Simulation summary

HfTi₂S₆ (space group P-31m) by r2SCAN+rVV10, quasi-harmonic to first order => mean linear thermal expansion at 300 K by r2SCAN 17.0 10⁻⁶/K, mean Grüneisen parameter at 300 K by r2SCAN 0.85, thermal pressure coefficient at 300 K by r2SCAN 1.54 MPa/K, thermal expansion along a at 300 K by r2SCAN 13.5 10⁻⁶/K, thermal expansion along b at 300 K by r2SCAN 13.5 10⁻⁶/K, thermal expansion along c at 300 K by r2SCAN 23.9 10⁻⁶/K
NiCoMnMo4B7N7Se2S6Cl6 (space group P-3) by HSE06 => calculated band gap 1.68 eV
IrTeO₆ (space group R-3) by r²SCAN => largest atomic moment 0.92 μB, magnetisation 0.00 T, lead of parallel spins over the best other order -74 meV per magnetic atom
FeGa₂Sn (space group Pm) by r²SCAN => volume 20.5 Å³/atom
InSe (space group I4/mmm) by the RPA on formation and cohesion (on r2SCAN's orbitals) (remark: from fcc In) => formation energy by the RPA -0.57 eV per atom; vs experiment: InSe (rhombohedral, R3m): formation enthalpy = -118 kJ/mol (298 K)
La₃Sn (space group P6₃/mmc) by the RPA on formation and cohesion (on r2SCAN's orbitals) (remark: from white Sn) => formation energy by the RPA -0.48 eV per atom
Mg3IrO6 (space group R-3) by r²SCAN => largest atomic moment 1.18 μB, magnetisation 0.00 T, lead of parallel spins over the best other order -60 meV per magnetic atom
Li₉Ca₂AlNF₁₃ (space group I4/mmm) by HSE06 => calculated band gap 3.83 eV